Simulation summary

We ran rev-vdW-DF2 on the band of the rock of CH3 bonded to Si (mixed with the antisymmetric Si-C stretch of CH3 bonded to Si; the 2nd highest in wavenumber of 3 such; 2 modes per cell) at the reacting site before the step O-SiMe3* + GaMe3 → O-GaMe2* + SiMe4 (earlier: SiMe3(NMe2) binds at O-H and loses NMe2 as HNMe2) on α-cristobalite SiO$_{2}$(101) with a single-silanol density of 4.9 nm⁻² (computational cell 1.6 nm² in area) (remark: not checked against measurements) and found that its I$_{IR}$ per cell (E ⊥ surface) is 0.2 km/mol.
We ran DFT-PBEsol on the band of the bend of SiH bonded to three Si (2 modes per cell) at the reacting site before the step Br* + H* → HBr(g) (at the two atoms of one dimer (Si-Br and Si-H)) on otherwise clean Si(001)-(2×1) surface (computational cell 2.4 nm² in area) (remark: not checked against measurements) and found that its I$_{IR}$ per cell (E ⊥ surface) is 0.0 km/mol.
We ran DFT-PBEsol on the band of the bend of NH bonded to two Si (the lower in wavenumber of 2 such; one mode per cell) at the reacting site after the step N-H* + SiHCl3 → N-SiHCl2* + HCl on (0001) surface of β-Si$_{3}$N$_{4}$ bearing 6.0 NH$_{2}$ and 6.0 NH per square nanometer (computational cell 1.5 nm² in area) (remark: not checked against measurements; the product may have lower forms) and found that its I$_{IR}$ per cell (E ⊥ surface) is 1.3 km/mol.
We ran DFT-PBEsol on the band of the Si-N stretch of N bonded to two C and Si (mixed with the symmetric N-C stretch of CH3 bonded to N; one mode per cell) at the reacting site before the step O-H* + O-SiMe2(NMe2)* → (O)2SiMe2* + HNMe2 (earlier: SiMe2(NMe2)2 binds at O-H and loses NMe2 as HNMe2) on amorphous InGaZnO$_{4}$ with 6.9 OH/nm² (computational cell 1.2 nm² in area) (remark: not checked against measurements; one small patch, and a learned potential made the glass; rough, from few k-points) and found that its in-plane IR intensity per cell (x + y) is 130 km/mol.